First-principles data

Ca1 Ir1 Si1 in P4/nmm, no. 129 by r2SCAN => shear modulus of elasticity 58 GPa, modulus of elasticity in tension 140 GPa
perovskite YGaO3 in Pnma by r2SCAN => shear modulus of elasticity 94 GPa, modulus of elasticity in tension 245 GPa
Li3VO4 in I-43m by r2SCAN+U => shear modulus of elasticity 74 GPa, modulus of elasticity in tension 178 GPa
Al3TiMo6N12 in P312 by r2SCAN => shear modulus of elasticity 192 GPa, modulus of elasticity in tension 470 GPa
F2 Hf2 N3 Sc2 in R-3m, no. 166 by r2SCAN => shear modulus of elasticity 69 GPa, modulus of elasticity in tension 166 GPa
Hf3 Mg1 N4 in I4/mmm, no. 139 by r2SCAN => shear modulus of elasticity 189 GPa, modulus of elasticity in tension 455 GPa
Na1 Os6 Si6 Sr2 Y2 in I4/mmm, no. 139 by r2SCAN => shear modulus of elasticity 43 GPa, modulus of elasticity in tension 102 GPa
Ag4 As3 B1 Ca4 S12 in R3, no. 146 by r2SCAN => shear modulus of elasticity 10 GPa, modulus of elasticity in tension 27 GPa
B1 La3 N3 in P4/mmm, no. 123 by PBEsol => shear modulus of elasticity 62 GPa, modulus of elasticity in tension 160 GPa
I2 Nb1 Se1 Te1 in C2/m, no. 12 by r2SCAN+D4 => shear modulus of elasticity 11 GPa, modulus of elasticity in tension 28 GPa
Al1 Bi1 O6 Pb1 Ti1 in P42/m, no. 84 by PBEsol => shear modulus of elasticity 45 GPa, modulus of elasticity in tension 112 GPa
Si39BC39As in P1 by r2SCAN => shear modulus of elasticity 198 GPa, modulus of elasticity in tension 458 GPa
Mg2VRh4Al in Fd-3m by PBEsol => shear modulus of elasticity 91 GPa, modulus of elasticity in tension 235 GPa
Co8 La1 Ni1 Si4 in I4/mcm, no. 140 by r2SCAN => shear modulus of elasticity 76 GPa, modulus of elasticity in tension 202 GPa
Hf1 Sb2 in C2/m, no. 12 by r2SCAN => shear modulus of elasticity 36 GPa, modulus of elasticity in tension 95 GPa
Nb1 S2 in I4/mcm, no. 140 by r2SCAN => shear modulus of elasticity 16 GPa, modulus of elasticity in tension 40 GPa
N4 Ta1 Y3 in C2/m, no. 12 by r2SCAN => shear modulus of elasticity 148 GPa, modulus of elasticity in tension 359 GPa
Al1 O4 Pd1 in I41md, no. 109 by r2SCAN => shear modulus of elasticity 104 GPa, modulus of elasticity in tension 270 GPa
Ba4 Ca1 O5 in R-3m, no. 166 by r2SCAN+rVV10 => shear modulus of elasticity 37 GPa, modulus of elasticity in tension 97 GPa
Cl4 Zr1 in P21212, no. 18 by r2SCAN+rVV10 => shear modulus of elasticity 10 GPa, modulus of elasticity in tension 24 GPa
Ca3 Li1 O6 Sb1 in R-3c, no. 167 by r2SCAN => shear modulus of elasticity 56 GPa, modulus of elasticity in tension 142 GPa
VO(PO4) in P4/n by r2SCAN+rVV10 => shear modulus of elasticity 52 GPa, modulus of elasticity in tension 119 GPa
S1 Te2 in C2, no. 5 by r2SCAN+rVV10 => shear modulus of elasticity 13 GPa, modulus of elasticity in tension 33 GPa
Ge1 O4 Rh1 in Cmmm, no. 65 by r2SCAN => shear modulus of elasticity 115 GPa, modulus of elasticity in tension 299 GPa